Crystal & System & Theory & Remark & Result \\
\hline
a-In-Ga-O (cation ratio In:Ga = 2:1) & 24 Ga atoms, defect-free, melt-quenched sample 7 & LAK on r²SCAN geometries & such values missed their lab check; a learned potential made the glass & mean absolute ⁷¹Ga quadrupolar coupling constant C_Q over all sites 19.5 MHz; ⟨abs(C_Q)⟩ of ⁷¹Ga over the 14 sites with 4 Ga–O bonds each 21.3 MHz; ⟨abs(C_Q)⟩ of ⁷¹Ga over the 10 sites with 5 Ga–O bonds each 16.9 MHz \\
amorphous multicomponent oxide with In, Ga and Zn cations in a mole ratio of 1:3:6 & 21 Ga atoms, defect-free, melt-quenched sample 7 & r²SCAN with semicore states & such values missed their lab check; a learned potential made the glass & mean absolute ⁷¹Ga quadrupolar coupling constant C_Q over all sites 15.5 MHz; ⟨abs(C_Q)⟩ of ⁷¹Ga over the 20 sites with 4 Ga–O bonds each 15.8 MHz \\
amorphous Ga-Zn oxide (Ga:Zn = 1:2) & 24 Ga atoms, defect-free, quenched sample 4 & LAK on r²SCAN geometries & such values missed their lab check; a learned potential made the glass & mean absolute ⁷¹Ga quadrupolar coupling constant C_Q over all sites 14.5 MHz; ⟨abs(C_Q)⟩ of ⁷¹Ga over the 19 sites with 4 Ga–O bonds each 14.9 MHz; ⟨abs(C_Q)⟩ of ⁷¹Ga over the 5 sites with 5 Ga–O bonds each 12.9 MHz \\
a-Ga-Zn-O (cation ratio Ga:Zn = 5:1) & 60 Ga atoms, defect-free, melt-quenched sample 5 & LAK on r²SCAN geometries & such values missed their lab check; a learned potential made the glass & mean absolute ⁷¹Ga quadrupolar coupling constant C_Q over all sites 16.8 MHz; ⟨abs(C_Q)⟩ of ⁷¹Ga over the 37 sites with 4 Ga–O bonds each 16.8 MHz; ⟨abs(C_Q)⟩ of ⁷¹Ga over the 22 sites with 5 Ga–O bonds each 16.8 MHz \\
amorphous In-Ga-Zn oxide (In:Ga:Zn = 4:1:1) & 12 Ga atoms, defect-free, quenched sample 7 & LAK on r²SCAN geometries & such values missed their lab check; a learned potential made the glass & mean absolute ⁷¹Ga quadrupolar coupling constant C_Q over all sites 15.7 MHz; ⟨abs(C_Q)⟩ of ⁷¹Ga over the 9 sites with 4 Ga–O bonds each 15.3 MHz; ⟨abs(C_Q)⟩ of ⁷¹Ga over the 3 sites with 5 Ga–O bonds each 17.0 MHz \\